Simulation summary

crystal & system & method & remark & result \\
\hline
VO$_{2}$(H$_{2}$O)$_{4}$+ + H$_{3}$PO$_{4}$ = VO$_{2}$(H$_{3}$PO$_{4}$)(H$_{2}$O)$_{3}$+ + H$_{2}$O (aqueous) & ligand, in any protonation state: phosphate & DLPNO-CCSD(T)/CBS//B3LYP-D4 plus ωB97M-V/SMD solvation with no outer waters & not checked against measurements, and ωB97M-V/SMD's mean absolute error on binding constants is 8.1 log units & log_10 K (25 °C) -0.4 \\
the aqueous equilibrium [Zr(OH)4(H2O)2] + HF ⇌ [ZrF(OH)3(H2O)2] + H2O & - & ωB97M-V/SMD//B3LYP-D4 with 12 explicit outer waters & not checked against measurements, and ωB97M-V/SMD's mean absolute error on binding constants is 1.8 log units & log_10 K (25 °C) 6.6; standard-state reaction Gibbs free energy (25 °C) -37.6 kJ mol⁻¹ \\
aqueous equilibrium [Zr(OH)4(H2O)2] + H2NSO3⁻ + H⁺ ⇌ [Zr(H2NSO3)(OH)3(H2O)3] & ligand, in any protonation state: sulfamate & PBE0-D3(BJ)/SMD//B3LYP-D4 with 12 explicit outer waters & not checked against measurements, and ωB97M-V/SMD's mean absolute error on binding constants is 1.8 log units & log_10 K (25 °C) 4.7 \\
reaction [MoO$_{3}$(OH)]⁻ + C$_{2}$H$_{6}$O$_{2}$ ⇌ [MoO$_{3}$(C$_{2}$H$_{5}$O$_{2}$)]⁻ + H$_{2}$O in aqueous solution & ligand, in any protonation state: ethylene glycol & r²SCAN-D4/SMD//B3LYP-D4 with no outer waters & not checked against measurements, and ωB97M-V/SMD's mean absolute error on binding constants is 8.1 log units & log_10 K (25 °C) -1.1 \\
reaction [Zr(OH)$_{4}$(H$_{2}$O)$_{2}$] + C$_{2}$H$_{4}$O$_{2}$ ⇌ [Zr(C$_{2}$H$_{3}$O$_{2}$)(OH)$_{3}$(H$_{2}$O)$_{2}$] + H$_{2}$O in aqueous solution & ligand, in any protonation state: acetate & ωB97M-V/SMD//B3LYP-D4 with 12 explicit outer waters plus a DLPNO-CCSD(T) correction found without them & not checked against measurements, and ωB97M-V/SMD's mean absolute error on binding constants is 1.8 log units & log_10 K (25 °C) 4.5 \\
the aqueous equilibrium [MoO2F2(OH)]⁻ + HF ⇌ [MoO2F3(H2O)]⁻ & - & PBE0-D3(BJ)/SMD//B3LYP-D4 with no outer waters & not checked against measurements, and ωB97M-V/SMD's mean absolute error on binding constants is 8.1 log units & log_10 K (25 °C) 4.6 \\
reaction [Zr(OH)$_{4}$(H$_{2}$O)$_{2}$] + C$_{2}$H$_{5}$NO$_{2}$ ⇌ [Zr(C$_{2}$H$_{4}$NO$_{2}$)(OH)$_{3}$(H$_{2}$O)] + 2 H$_{2}$O in aqueous solution & ligand, in any protonation state: glycinate & ωB97M-V/SMD//B3LYP-D4 with 12 explicit outer waters plus a DLPNO-CCSD(T) correction found without them & not checked against measurements, and ωB97M-V/SMD's mean absolute error on binding constants is 1.8 log units & log_10 K (25 °C) 1.9 \\
aqueous complexation reaction [MoO$_{3}$(C$_{2}$O$_{4}$)(H$_{2}$O)]²⁻ + C$_{2}$H$_{2}$O$_{4}$ = [MoO$_{2}$(C$_{2}$O$_{4}$)$_{2}$]²⁻ + 2 H$_{2}$O & ligand, in any protonation state: oxalate & ωB97M-V/SMD//B3LYP-D4 with 12 explicit outer waters & not checked against measurements, and ωB97M-V/SMD's mean absolute error on binding constants is 1.8 log units & log_10 K (25 °C) 3.7; standard-state reaction Gibbs free energy (25 °C) -21.1 kJ mol⁻¹ \\
exchange equilibrium [SnF$_{4}$(OH)$_{2}$]^2- + HF <=> [SnF$_{5}$(OH)]^2- + H$_{2}$O in aqueous medium & - & ωB97M-V/SMD//B3LYP-D4 with no outer waters & not checked against measurements, and ωB97M-V/SMD's mean absolute error on binding constants is 8.1 log units & log_10 K (25 °C) 8.8; standard-state reaction Gibbs free energy (25 °C) -50.0 kJ mol⁻¹ \\
aqueous-phase complexation reaction Ti(OH)$_{4}$(H$_{2}$O)$_{2}$ + CH$_{3}$O$_{3}$S⁻ + H⁺ ⇌ Ti(CH$_{3}$O$_{3}$S)(OH)$_{3}$(H$_{2}$O)$_{2}$ + H$_{2}$O & ligand, in any protonation state: methanesulfonate & LC-ωPBE-D3(BJ)/SMD//B3LYP-D4 with no outer waters and a literature proton hydration energy & not checked against measurements, and ωB97M-V/SMD's mean absolute error on binding constants is 8.1 log units & log_10 K (25 °C) 7.9 \\
the aqueous equilibrium [Ti(OH)4(H2O)2] + Br⁻ + H⁺ ⇌ [TiBr(OH)3(H2O)2] + H2O & - & ωB97M-V/SMD//B3LYP-D4 with 12 explicit outer waters & not checked against measurements, and ωB97M-V/SMD's mean absolute error on binding constants is 1.8 log units & log_10 K (25 °C) -1.6; standard-state reaction Gibbs free energy (25 °C) 9.4 kJ mol⁻¹ \\
formation of [Hf(C$_{6}$H$_{6}$O$_{7}$)(H$_{2}$O)$_{5}$]²⁺ from [Hf(OH)$_{2}$(H$_{2}$O)$_{6}$]²⁺ and C$_{6}$H$_{8}$O$_{7}$ with release of 3 H$_{2}$O in aqueous solution & ligand, in any protonation state: citrate & PBE0-D3(BJ)/SMD//B3LYP-D4 with no outer waters & not checked against measurements, and ωB97M-V/SMD's mean absolute error on binding constants is 8.1 log units & log_10 K (25 °C) 11.7 \\
the aqueous equilibrium [TaO(OH)3(H2O)2] + C2H6O2 ⇌ [Ta(C2H4O2)(OH)3(H2O)] + 2 H2O & ligand, in any protonation state: ethylene glycol & r²SCAN-D4/SMD//B3LYP-D4 with 12 explicit outer waters & not checked against measurements, and ωB97M-V/SMD's mean absolute error on binding constants is 1.8 log units & log_10 K (25 °C) 6.1 \\
the aqueous equilibrium [WO2F3(OH)]²⁻ + HF ⇌ [WO2F4]²⁻ + H2O & - & ωB97M-V/SMD//B3LYP-D4 with 12 explicit outer waters & not checked against measurements, and ωB97M-V/SMD's mean absolute error on binding constants is 1.8 log units & log_10 K (25 °C) 5.7; standard-state reaction Gibbs free energy (25 °C) -32.8 kJ mol⁻¹ \\
the aqueous equilibrium [Hf(OH)4(H2O)2] + C3H4O4 ⇌ [Hf(C3H2O4)(OH)2(H2O)3] + H2O & ligand, in any protonation state: malonate & r²SCAN-D4/SMD//B3LYP-D4 with no outer waters & not checked against measurements, and ωB97M-V/SMD's mean absolute error on binding constants is 8.1 log units & log_10 K (25 °C) 9.3 \\
reaction [Si(OH)$_{4}$] + C$_{2}$H$_{4}$O$_{2}$ ⇌ [Si(C$_{2}$H$_{3}$O$_{2}$)(OH)$_{3}$] + H$_{2}$O in aqueous solution & ligand, in any protonation state: acetate & r²SCAN-D4/SMD//B3LYP-D4 with 12 explicit outer waters & not checked against measurements, and ωB97M-V/SMD's mean absolute error on binding constants is 1.8 log units & log_10 K (25 °C) -3.5 \\
VO$_{2}$(H$_{2}$O)$_{4}$+ + H$_{4}$SiO$_{4}$ = VO(H$_{3}$SiO$_{4}$)(OH)(H$_{2}$O)$_{3}$+ + H$_{2}$O (aqueous) & ligand, in any protonation state: silicate & LC-ωPBE-D3(BJ)/SMD//B3LYP-D4 with no outer waters & not checked against measurements, and ωB97M-V/SMD's mean absolute error on binding constants is 8.1 log units & log_10 K (25 °C) -0.1 \\
the aqueous equilibrium [WO3(O2)]²⁻ + H2O2 ⇌ [WO(O2)2(OH)2]²⁻ & ligand, in any protonation state: peroxide & ωB97M-V/C-PCM//B3LYP-D4 with no outer waters & not checked against measurements, and ωB97M-V/SMD's mean absolute error on binding constants is 8.1 log units & log_10 K (25 °C) 5.2 \\
reaction [Si(OH)$_{4}$] + H$_{4}$SiO$_{4}$ ⇌ [Si(H$_{3}$SiO$_{4}$)(OH)$_{3}$] + H$_{2}$O in aqueous solution & ligand, in any protonation state: silicate & r²SCAN-D4/SMD//B3LYP-D4 with 12 explicit outer waters & not checked against measurements, and ωB97M-V/SMD's mean absolute error on binding constants is 1.8 log units; a structure keeps a stray imaginary mode & log_10 K (25 °C) -0.1 \\
the aqueous equilibrium [CrO2F3]⁻ + HF ⇌ [CrOF4(OH)]⁻ & - & r²SCAN-D4/SMD//B3LYP-D4 with 12 explicit outer waters & not checked against measurements, and ωB97M-V/SMD's mean absolute error on binding constants is 1.8 log units; a relaxation didn't converge; a species often fell apart among outer waters & log_10 K (25 °C) -20.3 \\
reaction [VOF$_{2}$(OH)(H$_{2}$O)$_{2}$] + HF ⇌ [VOF$_{3}$(H$_{2}$O)$_{2}$] + H$_{2}$O in aqueous solution & - & LC-ωPBE-D3(BJ)/SMD//B3LYP-D4 with no outer waters & not checked against measurements, and ωB97M-V/SMD's mean absolute error on binding constants is 8.1 log units & log_10 K (25 °C) 4.8 \\
the aqueous equilibrium [TiO(OH)4]²⁻ + C6H6O2 ⇌ [TiO(C6H4O2)(OH)2]²⁻ + 2 H2O & ligand, in any protonation state: catecholate & PBE0-D3(BJ)/SMD//B3LYP-D4 with 12 explicit outer waters & not checked against measurements, and ωB97M-V/SMD's mean absolute error on binding constants is 1.8 log units & log_10 K (25 °C) 10.0 \\
the aqueous equilibrium [WOF5(OH)]²⁻ + HF ⇌ [WOF6]²⁻ + H2O & - & r²SCAN-D4/SMD//B3LYP-D4 with 12 explicit outer waters & not checked against measurements, and ωB97M-V/SMD's mean absolute error on binding constants is 1.8 log units & log_10 K (25 °C) 1.5 \\
the aqueous equilibrium [TeCl(OH)3(H2O)2] + Cl⁻ + H⁺ ⇌ [TeCl2(OH)2(H2O)] + 2 H2O & - & ωB97M-V/SMD//B3LYP-D4 with 12 explicit outer waters & not checked against measurements, and ωB97M-V/SMD's mean absolute error on binding constants is 1.8 log units & log_10 K (25 °C) -3.4; standard-state reaction Gibbs free energy (25 °C) 19.4 kJ mol⁻¹ \\